Simulation summary

a S_Al substitutional defect at the Σ9 (221)[11̄0] symmetric tilt GB in NiAl (CsCl type) (substitutional at the most compressed Al site, one solute per 0.74 nm²) was studied in DFT (r2SCAN) (remark: not checked against measurements), where its solute segregation energy, referenced to a substitutional site in bulk NiAl (negative values favour segregation) equals -0.57 eV.